Experimentally, Al2O3 (phase not stated) has an electronic permittivity of 3.1 (square of refractive index). Experimentally, Al2O3 (sapphire, R-3c) has a refractive index of 1.768 (single crystal, at 589.29 nm, 298 K).
Task: estimate the PBEsol result for orthorhombic Al2O3 (Pbcn, no. 60).
Answer: mean electronic dielectric constant ε_∞ 3.439 and static refractive index n(0) averaged over directions 1.854

Q: What does PBEsol give for orthorhombic V4C3 (Cmmm, no. 65)?
A: The V/N is 9.7 Å3/atom.

Q: What does PBEsol give for cubic WV4Ta (F-43m, no. 216)?
A: The intraband plasma frequency ω_p (isotropic average) is 3.582 eV, the ρ × λ (directional average) is 19.83 10⁻¹⁶ Ω m², the Poisson's ratio (Hill) is 0.324, the longitudinal sound velocity v_l (polycrystalline) is 5.685 km/s, the polycrystalline transverse sound velocity is 2.900 km/s and the Debye temperature derived from elastic moduli is 399.4 K.

Q: What does PBE0 give for Pb2SnCdSe4 (Pm)?
A: The theoretical E_g (direct) is 2.589 eV.

Q: What does LDA give for monoclinic AlYI4 (C2/m, no. 12) (on the lattice of YGaI4) (remark: without LO-TO splitting)?
A: The highest-frequency Γ mode without LO–TO splitting is 211 cm^-1.

Task: estimate the SevenNet-0 (machine-learned potential) result for tetragonal PbGeAs2 (I-42d, no. 122) (on the lattice of CdGeAs2).
Answer: lowest q = 0 optical phonon frequency ν_opt (minus sign if imaginary) -46.38 cm^-1

Task: estimate the MS1 result for rhombohedral Ga7AsSb6 (R3m, no. 160) (remark: doubtful: it includes the strain energy of another functional's geometry).
Answer: formation energy from the elements -0.16 eV atom⁻¹

Q: What does r²SCAN give for orthorhombic Ga2MgSiN4 (Pmm2, no. 25)?
A: The mass per unit volume is 4.646 g/cm3, the nearest-neighbor distance averaged over all atoms is 1.825 angstrom, the cell parameter a is 3.119 angstrom, the unit-cell parameter b is 6.444 angstrom, the cell length c is 4.408 angstrom and the mean distance between the silicon site and the 4 closest atoms is 1.784 angstrom.

Q: What does HSE06 give for gittinsite (ZrCaSi2O7)?
A: The theoretical VBM–CBM gap is 6.59 eV.

Q: What does HSE06 give for orthorhombic FeB (Cmcm, no. 63) (-1.2% biaxial strain in the (001) plane) (remark: doubtful; without LO-TO splitting)?
A: The highest-frequency Γ mode without LO–TO splitting is 829 cm^-1.

Task: estimate the HSE06 result for rhombohedral Y2La2Ba3O9 (R3, no. 146) (remark: doubtful: it includes the strain energy of another functional's geometry).
Answer: energy relative to the composition-weighted average of Ba3Y4O9 and Ba3La4O9 in their R3 forms -6.246 meV per atom

Q: What does r²SCAN give for rhombohedral AuNaF6 (R-3, no. 148)?
A: The harmonic average of the effective mass of holes over crystal directions is 3.792 m0.